Calculated properties

monoclinic In2AlSb3 in Cm by LDA -> calculated Eg 0.2 eV
monoclinic Rb4HCl2Br in P2/m, +0.5% [100] uniaxial strain by r2SCAN -> softest optical mode frequency at q = 0 (negative if unstable) 36.22 cm⁻¹
trigonal In2AlAsSb2 in P3m1 by PBEsol -> volume per atom 31 A^3/atom
cubic CsVN2 in Fd-3m by LDA -> softest optical mode frequency at q = 0 (negative if unstable) 68.16 cm⁻¹
hexagonal Ta3ZrN4 in P-6m2, at the lattice parameters of Ta3NbN4 by SCAN -> mean density of states in a window of roughly ±0.2 eV centred on EF 0.251 states/eV per atom
HgPb3S2Te2 in Cm by PBEsol -> mass per unit volume 7.307 g/cm³, mean nearest-neighbour distance 2.844 angstrom, length of lattice vector a 8.310 angstrom, b-axis length 4.787 angstrom, lattice parameter c 13.34 angstrom, conventional unit-cell parameter β 102.0 °
Be3CdTe4 in P-43m by PET-MAD-S 1.6 (machine-learned potential) -> volume per atom 26 A^3/atom
Mg2Cd2Hg2TeS5 in C2 by HISS -> calculated minimum direct band gap 2.026 eV
anti-CdI2-type Ti2O, +2% [1-100] uniaxial strain by LDA (remark: without LO-TO splitting) -> ω_max(Γ) 525 cm⁻¹
rhombohedral SrIn2SnO6 in R3 by PBEsol -> elastic stiffness c44 50.95 GPa, VRH Poisson's ratio 0.331, longitudinal sound velocity vl (polycrystalline) 5.701 km s⁻¹, S-wave velocity of the polycrystalline material 2.865 km s⁻¹, Debye temperature ΘD from the average sound velocity 401.2 K
cubic LaYGaZn in F-43m by PBEsol -> B0 62 GPa
Sc2Co2MnFeGe4 in C222 by PBEsol+SOC (remark: not the ground state; doubtful: the result may owe much to the strain of another method's geometry) -> mean density of states in a window of roughly ±0.4 eV centred on EF 0.925 states/eV per atom, maximum atom-resolved spin moment 2.620 Bohr magnetons
orthorhombic ScTiIr2 in Cmmm by PBEsol -> resistivity ρ at 300 K 21 uOhm cm
orthorhombic MnInNO in Pmc2_1, at the lattice parameters of MgInNO by LDA -> magnetization M 1.2 μB/atom
monoclinic BiSBr in P2_1/m by HSE06+D3 -> softest optical mode frequency at q = 0 (negative if unstable) 38.60 cm⁻¹
D022 NbPd3 by r2SCAN -> length of lattice vector a 3.901 angstrom, lattice parameter c 8.025 angstrom, mass per unit volume 11.21 g/cm³, mean nearest-neighbour distance 2.759 angstrom; vs measured: a = 3.895, c = 7.913 Å (D022)
rhombohedral PbBrI in R-3m, -1% biaxial strain parallel to (0001) by HSE06+D3 -> softest optical mode frequency at q = 0 (negative if unstable) 12.54 cm⁻¹
ScCdAu4 in F-43m by PBEsol (remark: without LO-TO splitting) -> ω_max(Γ) 243 cm⁻¹
TaNb3BC3 in Cm by HSE06 -> mean density of states in a window of roughly ±0.4 eV centred on EF 0.259 states/eV per atom, maximum phonon frequency at Γ (simulation cell) 671.2 cm⁻¹
orthorhombic ZnSbSe in Pmn2_1 by r2SCAN-L -> mean density of states in a window of roughly ±0.2 eV centred on EF 0.328 states/eV per atom
rhombohedral PbZn4SSe4 in R3m, at the lattice parameters of CdZn4SSe4 by HSE12s -> calculated Eg 1.4 eV
orthorhombic BeZn4SeTe4 in Imm2, +1.5% biaxial strain parallel to (001) by PBEsol -> calculated minimum direct band gap 1.389 eV
orthorhombic Zr6Cr3Ir2Pd in Cmmm by PBEsol -> volume per atom 17 A^3/atom
wurtzite ZnSe in P6_3mc, +1% biaxial strain parallel to (11-20) by G0W0+BSE -> index of refraction n at a wavelength of 589 nm accounting for electron-hole attraction 2.702; vs measured: unstrained ZnSe (F-43m): refractive index = 2.42 (mid-infrared)